Calculated properties

| formula | symmetry | case | theory | remark | semilocal electron affinity [eV] | semilocal ionisation energy [eV] |
|---|---|---|---|---|---|---|
| Cs7SbTe2 | Cmc21 | (110) surface | r²SCAN+rVV10 | - | 1.46 | 1.64 |
| Ta2VO3(AsO4)3 | P-1 | (001) surface | r²SCAN+rVV10 | - | 7.39 | 9.63 |
| (011) CuAlF6 surface | P2_1/c | - | r²SCAN+rVV10 | - | 9.23 | 11.23 |
| (010) HgGaS2Cl surface | Pca2_1 | - | r²SCAN+rVV10 | - | 5.59 | 7.72 |
| (100) Ni2TiO4 surface | Fd-3m | - | r²SCAN+U+rVV10 | about 1.1 eV less on a face of like energy | 4.11 | 7.01 |
| (001) Cs2Rb6K6Si4Te3F24 surface | I-4m2 | - | r²SCAN | about 0.5 eV less on a face of like energy | 0.82 | 3.52 |
| (001) La3ZnAlSeS6 surface | P2_1 | - | r²SCAN+rVV10 | - | 3.22 | 5.75 |
| (131) K3DySc2O6 surface | C2/m | - | r²SCAN | 4f levels left out | 0.02 | 4.27 |
| (010) Ag3HfF7 surface | Cm | - | r²SCAN+rVV10 | - | 4.82 | 6.71 |
| Rb2CaSnO4 | Pnnm | (100) surface | r²SCAN+rVV10 | - | -1.62 | 1.34 |
| Cs3Li2CuTe3 | P-1 | (001) surface | r²SCAN+rVV10 | - | 0.23 | 2.24 |
| (0001) Ni2TiRe2TeO14 surface | P-31c | - | r²SCAN+U+rVV10 | - | 6.46 | 9.22 |
| (010) Cs6Li5AlAs2Te2Se2 surface | Ibam | - | r²SCAN+rVV10 | - | -0.18 | 1.71 |
| (001) ThIBr3 surface | C2/m | - | r²SCAN+rVV10 | the crystal distorts in a learned potential | 3.85 | 6.92 |
| Bi(SO3)F | P21/m | (100) surface | r²SCAN+rVV10 | - | 2.61 | 6.57 |
| (011) Ba3AlO3NHF surface | Pnma | - | r²SCAN+rVV10 | about 1.3 eV more on a face of like energy | -0.94 | 2.94 |
| (100) La(SH)2Cl surface | P2_1/m | - | r²SCAN+rVV10 | about 0.4 eV less on a face of like energy | 3.42 | 6.41 |
| AlTe | C2/m | (20-1) surface | r²SCAN+rVV10 | - | 3.38 | 4.89 |
| (001) CsMgScSe2S surface | P2_1/m | - | r²SCAN+rVV10 | - | 0.47 | 2.80 |
| (20-1) InSb3Te6 surface | P2_1/m | - | r²SCAN+rVV10 | - | 4.65 | 4.78 |
| (010) LaTa3W2MoS12 surface | P-1 | - | r²SCAN+rVV10 | - | 2.11 | 2.95 |
| MoTe5O18 | P-3 | (11-22) surface | r²SCAN+rVV10 | about 0.8 eV more on a face of like energy | 6.58 | 8.77 |
| (001) HoSbO4 surface | P-1 | - | r²SCAN+rVV10 | 4f levels left out | 2.83 | 6.12 |
| (10-10) Cd(OH)F surface | P6_3mc | - | r²SCAN+rVV10 | a learned potential puts a cut that couldn't be used 0.06 J/m² lower; the crystal distorts in a learned potential | 4.23 | 6.81 |